Calculated properties

α-quartz GeO2 (space group P3121, No. 152), Na_Ge defect, sublattice concentration 1/9; DFT-HSE06; theoretical widest gap near the Fermi level: 2.818 eV; theoretical gap between filled and empty levels: 2.818 eV; net spin moment of the cell: 1 μB; largest spin moment on one atom: 0.784 μB [experiment: undoped GeO2 (hexagonal, quartz type, P3121): band gap = 6.6 eV]
orthorhombic Cu2CaO4 (space group Pmna, No. 53); DFT (LDA); theoretical widest gap near the Fermi level: 0.805 eV; theoretical gap between filled and empty levels: 0.805 eV
trigonal ordered Ge0.25Si0.75 (space group P31m, No. 157), P_Ge defect (site 2 of 2), doped with 5.56% phosphorus; DFT-HSE06; theoretical widest gap near the Fermi level: 0.761 eV; theoretical gap between filled and empty levels: 0.000 eV
triclinic LiHAlPO5 (space group P-1, No. 2), Si_Al defect (site 1 of 2), sublattice concentration 1/4; DFT-HSE06; theoretical widest gap near the Fermi level: 5.301 eV; theoretical gap between filled and empty levels: 1.106 eV; net spin moment of the cell: 1 μB; largest spin moment on one atom: 0.332 μB